hexagonal ScTiPbN in P63mc was studied in HSE06 (remark: doubtful: it includes the strain energy of another functional's geometry), where its E − E(P-3m1 order, 0% unlike pairs) equals 17.65 meV atom⁻¹.